Simulation summary

With rVV10, we obtain for a two-dimensional crystal of ordered Hf₀.₆Zr₀.₄S₁.₈Se₀.₂ [Cm] (2-layer-thick film) a cleavage energy of 0.38 J/m².
Calculations on the (001) surface of Mg2MnB6 [C2/m] (12.3 Å film) with SevenNet-0 (machine-learned potential) yield a surface energy of 1.62 J/m².
Calculations on the ZrRuSi₂(010) surface [Pmc2₁] (t_film = 7.1 Å) with DFT-PBEsol yield a surface energy of 2.69 J/m².
Calculations on tetratin triphosphide [R-3m] with PBE+D3 yield a formation energy of -0.03 eV per atom.
Calculations on the rutile vanadium dioxide(001) surface [P4₂/mnm] (t_film = 4.2 Å) with DFT (r2SCAN) yield a net magnetic moment of 0.11 μB per atom.
With PET-OMat-S (machine-learned potential), we obtain for the δ-tungsten mononitride(11-20) surface (t_film = 8.6 Å) a surface energy of 1.75 J/m².
With PBE+D3(BJ), we obtain for a two-dimensional crystal of Hf₂ZrSe₄Te₂ [C2/m] (2-layer-thick film) a cleavage energy of 0.46 J/m².
Calculations on the (110) surface of MoGeSi [I4mm] (11.6 Å film) with PET-OMAD-S (machine-learned potential) yield a surface energy of 1.86 J/m².
Calculations on the (11-20) surface of Cd2STe [R3m] (6.7 Å film) with rSCAN (remark: doubtful: it includes the strain energy of another functional's geometry) yield a surface energy of 0.30 J/m².
Calculations on the AuGa(010) surface [Pnma] (t_film = 5.6 Å) with DFT-PBE yield a work function of 4.24 eV.
With DFT (LDA), we obtain for InGa2As3 [P1] a lattice constant a of 4.068 Å, a lattice constant b of 7.063 Å and a lattice constant c of 10.77 Å.
Calculations on a sheet of HfZrS2Se2 [Cm] (2 layers) with DFT (r2SCAN) (remark: doubtful) yield an ionization potential of 6.19 eV.
Calculations on ordered Cd₀.₅Hg₀.₅Te [P-4m2] with DFT-PBEsol yield a bulk modulus of 42 GPa.
Calculations on the ordered Mg₀.₂₅Zn₀.₇₅S₀.₇₅Se₀.₂₅(010) surface [Cm] (t_film = 9.7 Å) with PBE+D3 yield a calculated smallest direct gap of 2.897 eV.
Calculations on a substitutional boron impurity at the nitrogen site (B_N) (next to 4 Hf and 2 Ti) in HfTi₂N₃ [I4/mmm] (1-in-15 replacement) with DFT (r2SCAN) yield a lattice constant a of 3.097 Å, a lattice constant c of 13.09 Å, a mean distance from the doped site to its 6 nearest neighbours of 2.210 Å and a change in volume per atom of 1.275 %.
Calculations on ordered Na₀.₅Li₀.₅TaO₃ [R3] with DFT-PBEsol yield a mean electron effective mass of 2.48 electron masses.